With r²SCAN with HSE06 band edges, we obtain for S vacancy in KAuS5 in Ibam (site 16k at 0.21 0.18 0.11) (remark: further charges may be stable; From another starting structure this defect rearranged the whole cell, so a lower form exists, its energies are upper limits, and its levels may be wrong) a (+/0) level relative to the valence band maximum of 0.23 eV and a (+/0) level's depth below the conduction band minimum of 2.38 eV.
Calculations on a (001)-oriented CsGaTe2 surface in C2/c (2 Te termination above Cs, from the bulk band edges) with r²SCAN+rVV10 yield an electron affinity χ of 2.55 eV.
Calculations on a complex of a substitutional Sc impurity at the Si site and a substitutional F impurity at the C site (Sc_Si–F_C) in 4H-SiC with HSE06 yield a total magnetisation (charge state +2) of 0 μB, a total magnetisation (charge state +1) of 1 μB, a total magnetisation (charge state 0) of 0 μB and a total magnetisation (charge state -1) of 1 μB.
With r²SCAN, we obtain for a neutral Ga monovacancy (V_Ga) in Ga2Al4O9 in P-3c1 (μ_Ga at the Ga-rich limit) a defect formation energy of 9.90 eV.
Calculations on a configurationally random alloy of As2Te2.667Se0.333 in C2/m with HSE06 yield an energy gap Eg from the VBM to the CB valley at k ≈ (0.62, 0, −0.49) of 0.83 eV, an energy gap Eg from the VBM to the CB valley at k ≈ (0.03, 0, 0.31) of 0.83 eV, an Ec(k) − E_VBM at zone-boundary k = (1, 0, 0) of 0.91 eV and an energy gap Eg from the VBM to the CB valley at k ≈ (0.26, 0, −0.47) of 0.92 eV.
Calculations on a (01-11)-oriented hexagonal Y2O2S surface in P-3m1 (O termination above Y) with r²SCAN yield a surface energy γ of 0.81 J/m².
Calculations on a (100)-oriented half-Heusler DyNiBi surface (Ni termination above DyBi and, on the other side, DyBi termination above Ni) with r²SCAN yield a γ_avg of 1.24 J/m² and a mean tensile surface stress τ (in-plane average) of 0.1 N/m.
With r²SCAN, we obtain for a (10-1)-oriented double perovskite La2ZnTiO6 surface (O termination above O and O) a surface energy γ of 1.22 J/m².
Calculations on the (010) surface of Sn5O2(PO4)2 in P-1 (ending in O over O and 2 Sn) with r²SCAN yield a half the trace of the surface stress tensor (tensile positive) of 0.1 N/m.
Calculations on a (112)-oriented CaSn4Te5 surface in I4/mmm (half a plane of CaTe termination above SnTe, from the bulk band edges) with r²SCAN+rVV10 yield an electron affinity χ of 3.54 eV.
Calculations on Sn on As's site in monoclinic As2Se3 in P21/c (site 4e at 0.37 0.2 0.76) with r²SCAN+rVV10 with HSE06 band edges yield a (+/0) level relative to the valence band maximum of 0.60 eV, a (+/0) level's depth below the conduction band minimum of 1.40 eV, a (0/-) level relative to the valence band maximum of 0.78 eV and a (0/-) level's depth below the conduction band minimum of 1.22 eV.
Calculations on Y on Th's site in ThNF in R-3m (in the growth that favours it most) with r²SCAN with HSE06 band edges yield an E_f(q = 0, EF = E_VBM) of 2.02 eV and an E_f(q = -1, EF = E_VBM) of 2.06 eV.